Computed values

Compound; Symmetry; System; Functional; Remark; Result
rhombohedral Ba2BiNbO6; R3; neutral vacancy on the O sublattice (V_O) (3-fold site), simulation box of 30 atoms; PBEsol; -; "mean outward shift of the defect site's first shell of neighbours 0.062 Å; largest shift of a host atom 1.491 Å"
tetragonal BaZnTiSe4(100) surface; P4/nbm; thickness t = 8.1 Å; PBEsol; -; theoretical smallest direct gap 1.968 eV
tetragonal Sc2Au3Ag(110) surface; P4mm; thickness t = 12.4 Å; HSEsol; -; density of states within about 0.2 eV of the Fermi level 0.463 states/eV per atom
orthorhombic BaPd2Al5; Immm; -; r2SCAN+SOC; doubtful: it includes the strain energy of another functional's geometry; formation energy -0.64 eV per atom